First-principles data

compound & symmetry & system & method & result \\
\hline
tetragonal CrFeSe$_2$ & P$\bar{4}$m2 & - & rev-vdW-DF2 & electronic density of states near the Fermi level (within about 0.2 eV) 0.507 states/eV per atom; mean carrier speed at the Fermi energy 2.794 10⁵ m/s; spin polarization near the Fermi level 2.46 %; largest on-site spin moment 1.643 Bohr magnetons \\
cubic Rb & Im$\bar{3}$m & - & BLYP & electronic density of states near the Fermi level (within about 0.2 eV) 0.802 states/eV per atom; mean carrier speed at the Fermi energy 7.810 10⁵ m/s \\
SnSTe & P21/m & +2% biaxial strain in the (010) plane & PBE+D3(BJ) & electronic density of states near the Fermi level (within about 0.2 eV) 0.251 states/eV per atom; E$_{strain}$ 3.413 meV/atom; average in-plane normal stress (+ tensile, − compressive) 1.064 GPa \\
rhombohedral AuAgIn & R3m & - & TPSS & electronic density of states near the Fermi level (within about 0.2 eV) 0.344 states/eV per atom \\
orthorhombic NbSi & Cmmm & - & DFT (PBE) & electronic density of states near the Fermi level (within about 0.2 eV) 0.529 states/eV per atom \\
Mo4FeCoB4 & P4/m & - & revPBE & electronic density of states near the Fermi level (within about 0.2 eV) 0.556 states/eV per atom; spin polarization near the Fermi level -13.62 %; largest on-site spin moment 1.902 Bohr magnetons \\
monoclinic AlGeSiO$_6$ & P2 & +0.8% biaxial strain in the (001) plane & DFT-LDA & electronic density of states near the Fermi level (within about 0.2 eV) 0.745 states/eV per atom; E$_{strain}$ 0.573 meV/atom; average in-plane normal stress (+ tensile, − compressive) 0.803 GPa \\
orthorhombic Hf$_4$W$_3$ & Imm2 & on the lattice of Hf4Nb3 & DFT (PBE) & electronic density of states near the Fermi level (within about 0.2 eV) 1.179 states/eV per atom \\
anatase VO$_2$ & I4$_1$/amd & on the lattice of TiO2 & DFT-LDA & electronic density of states near the Fermi level (within about 0.2 eV) 0.771 states/eV per atom; spin polarization near the Fermi level 97.29 %; largest on-site spin moment 1.029 Bohr magnetons \\
trigonal Ni$_2$PCl & P3m1 & - & r2SCAN meta-GGA & electronic density of states near the Fermi level (within about 0.2 eV) 0.911 states/eV per atom; spin polarization near the Fermi level -67.84 %; largest on-site spin moment 0.800 Bohr magnetons \\
CeNiSi2 & Cmcm & - & r2SCAN meta-GGA & electronic density of states near the Fermi level (within about 0.2 eV) 0.922 states/eV per atom \\
monoclinic TiIrSi$_2$ & P2$_1$/m & +1.5% uniaxial strain along [001] & DFT (PBE) & electronic density of states near the Fermi level (within about 0.2 eV) 0.563 states/eV per atom \\
rock-salt ScP & - & - & DFT-LDA & electronic density of states near the Fermi level (within about 0.2 eV) 0.133 states/eV per atom \\
orthorhombic TiTaNbN$_3$ & Imm2 & +3.6% biaxial strain in the (010) plane, other dimensions held & DFT (PBE) & electronic density of states near the Fermi level (within about 0.2 eV) 0.354 states/eV per atom \\
HfWCSi & R3m & -2% biaxial strain in the (0001) plane & rSCAN & electronic density of states near the Fermi level (within about 0.2 eV) 0.524 states/eV per atom; mean carrier speed at the Fermi energy 4.182 10⁵ m/s \\
tetragonal Ba$_2$BiTaO$_6$ & P4/mmm & at 16 GPa & DFT (PBE) & electronic density of states near the Fermi level (within about 0.2 eV) 0.114 states/eV per atom \\